Simulation summary

crystal & space group & theory & remark & 300 K thermoelectric power (TEP) without doping [μV K⁻¹] & 600 K thermoelectric power (TEP) without doping [μV K⁻¹] & 900 K thermoelectric power (TEP) without doping [μV K⁻¹] \\
\hline
ScBi$_{3}$O$_{7}$ & C222$_{1}$, no. 20 & r2SCAN + SOC & The undoped crystal's own electrons and holes change the coefficient by 10 μV/K or more up to 10²⁰ per cm³ at 300 K, up to 10²¹ at 600 K and up to 10²¹ at 900 K, and the second set's often at heavier doping and lower temperature too. Those values, of which some even have their sign reversed, hang on the overlap, and on giving electrons and holes the same relaxation time. r2SCAN can close a real gap. HSE06 gives these bands a gap of 0.12 eV & -70 & -40 & -18 \\